{"formula": "clean TiN(100) versus amorphous SiO2 with a surface OH density of 4.1 per nm²", "case": "initial uptake of Mo(C6H6)2 after the inhibitor bis(dimethylamino)dimethylsilane (100 Pa; a full layer wherever it stays), gas-phase precursor at a pressure of 10 Pa", "xc": "transition-state theory on optB88-vdW//r²SCAN+rVV10 (no better than guessing on published processes)", "remark": "r2SCAN+rVV10 missed its lab check on sticking probabilities; first steps on ideal surfaces, not a film's selectivity; one patch of a glass that a learned potential made; the limits are for a further step that takes 1 s or no time; the slab has a lower form; this approach missed its lab check on selectivity; uptake on SiO2 is rough; uptake on TiN(100) is rough", "lower limit of the base-10 logarithm of the rate of uptake on TiN(100) relative to that on SiO2 at 150 °C": 3.2, "upper limit of log10 of the uptake rate on TiN(100) over that on SiO2 at 150 °C": 4.9}